DFT results

Crystal; Space group; Functional; Result; measured
CuSb; No. 194; r²SCAN; formation energy 0.04 eV per atom; -
Cd2HgS3; No. 9; perturbation theory (r²SCAN); electronic permittivity, as AMSET was given it 6.5; -
Pd2B; No. 58; r²SCAN; formation energy -0.28 eV per atom; -
CaAuBi; F-43m; the bands' velocities (r²SCAN, with PBEsol's spin-orbit correction); plasma energy in r2SCAN, with any correction for spin-orbit coupling 1.54 eV; -
Sc2PbTe4; No. 141; r²SCAN+rVV10; net magnetic moment 0.00 μB per atom; -
beta-Ga2Se3; Cc; an optimally tuned hybrid with spin-orbit coupling; calculated band gap 2.50 eV; band gap 2.04 eV (β, 77 K, indirect, electroabsorption)
FeBrCl; No. 36; r²SCAN+U+rVV10; "density 4.02 g/cm³; energy above competing phases 10 meV/atom"; -
ZnLa2O4; No. 62; Boltzmann equation in the hybrid HSE06; "share of the lattice thermal conductivity that is tunnelling between modes at 300 K by the Boltzmann equation in HSE06 11.52 %; ratio of the best direction's lattice thermal conductivity to the worst's at 300 K by the Boltzmann equation in HSE06 1.66; lattice thermal conductivity in its worst direction at 300 K by the Boltzmann equation in HSE06 2.61 W/(m K); mean width of the phonons, as a share of their frequency, at 300 K by the Boltzmann equation in HSE06 3.77 %; mean lattice thermal conductivity at 300 K by the Boltzmann equation in HSE06 3.51 W/(m K); mean lattice thermal conductivity in HSE06 at 300 K in grains of 20 nm 1.54 W/(m K)"; -